Simulation summary

According to PBEsol ΔSCF on r²SCAN+rVV10 geometries, a surface Ti atom (bonded to 5 N, and to O of the adsorbate; level with the adsorbate-free surface's top heavy atom) beside intact adsorbed WOCl4 on pristine TiN (100) facet (adsorbed at an areal density of 0.86/nm²) (remark: its lab check passed, but had no case like this; its calibration, in a metal, may not carry over) has a binding energy of the Ti 2p3/2 photoemission line (zero at the Fermi level, calibrated using one measured line) of 454.97 eV.